{"compound": "ilmenite-type ZnSnO3", "space_group": "R-3", "system": "+1.5% biaxial strain in the (0001) plane", "method": "DFT (r2SCAN)", "strain energy E_s [meV per atom]": 5.909, "average in-plane stress (tensile positive) [GPa]": 5.471}
{"compound": "beta-tellurium(VI) oxide", "system": "-1.5% [0001] uniaxial strain", "method": "DFT (r2SCAN)", "strain energy E_s [meV per atom]": 1.792, "longitudinal stress in uniaxial tension (+) or compression (−) [GPa]": -3.219}
{"compound": "barium fluorotitanate (BaTiF₆)", "space_group": "R-3m, No. 166", "system": "uniaxial [11-20] strain of +2.4%, laterally clamped", "method": "PET-OMat-S (machine-learned potential)", "strain energy E_s [meV per atom]": 1.866, "longitudinal stress in uniaxial tension (+) or compression (−) [GPa]": 1.554}
{"compound": "Au₄Ti", "space_group": "I4/m, No. 87", "system": "+2.4% equibiaxial strain in (110)", "method": "DFT-LDA", "strain energy E_s [meV per atom]": 12.21, "average in-plane stress (tensile positive) [GPa]": 4.902}
{"compound": "Au₂ScYGe₂", "space_group": "P3m1, No. 156", "system": "-0.8% equibiaxial strain in (0001)", "method": "DFT (r2SCAN)", "strain energy E_s [meV per atom]": 1.999, "average in-plane stress (tensile positive) [GPa]": -2.029}
{"compound": "ordered Hg₀.₅Zn₀.₅S", "space_group": "Pna2₁, No. 33", "system": "+2% equibiaxial strain in (001)", "method": "DFT (PBEsol)", "strain energy E_s [meV per atom]": 6.570, "average in-plane stress (tensile positive) [GPa]": 2.354}
{"compound": "Al₂NP", "space_group": "Pmn2₁, No. 31", "system": "+2% equibiaxial strain in (001)", "method": "DFT (PBEsol)", "strain energy E_s [meV per atom]": 9.799, "average in-plane stress (tensile positive) [GPa]": 5.275}
{"compound": "gallium monoarsenide (GaAs)", "space_group": "P4₂/mnm, No. 136", "system": "+2.4% equibiaxial strain in (001)", "method": "r²SCAN+D4", "strain energy E_s [meV per atom]": 11.40, "average in-plane stress (tensile positive) [GPa]": 3.107}